First-principles data

Formula  Symmetry  System  Method  Remark  Energy of formation [eV]
rhombohedral NaLiNb2O6  #146  neutral sodium antisite on the lithium site, 40 atoms per supercell, pure elements as reference  AM05  doubtful: it includes the strain energy of another functional's geometry  0.61
Hf6Ta2TeSSe14  -  neutral Hf vacancy (site 3 of 4) in a sheet, 24-atom cell, from the pure elements  DFT-PBE  -  4.85
ilmenite sodium niobate  -  neutral vacancy on the niobium sublattice, 40 atoms per supercell, pure elements as reference  DFT-PBE  doubtful: it includes the strain energy of another functional's geometry  16.67
hexagonal ScAl3C3  #194  neutral hydrogen interstitial, 56 atoms per supercell, pure elements as reference  DFT (LDA)  doubtful: it includes the strain energy of another functional's geometry  0.06
trigonal NbWS3Te  #156  neutral vacancy on the tellurium sublattice, biaxially strained by +0.8% in the (0001) plane (ordered-cell indices), supercell of 24 atoms, chemical potentials of the pure elements  rev-vdW-DF2  -  2.08
FeAl  Pm-3m  neutral Al vacancy, 32-atom cell, Fe-rich  PET-OMat-S (machine-learned potential)  -  1.63
monoclinic ordered Mg0.875Zn0.125O  #12  neutral vacancy on the oxygen sublattice (site 4 of 4), 32 atoms per supercell, pure elements as reference  DFT (LDA)  doubtful: it includes the strain energy of another functional's geometry  6.81
hexagonal TaMoSe4  #187  neutral vacancy on the selenium sublattice (next to 3 Mo), (0001) biaxial strain ε = -0.75%, 24-atom cell, relative to the pure elements  PBE+D3(BJ)  -  3.35